First-principles data

Compound; Space group; Case; Functional; Remark; Result
GaAlAsSb; P3m1, trigonal; +3.6% uniaxial strain along [1-100]; PBE+D3; without LO-TO splitting; highest Γ-point phonon frequency 351 cm^-1
TiNbS3Se; P3m1, trigonal; -; PBE+D3(BJ); -; calculated band gap 0.0 eV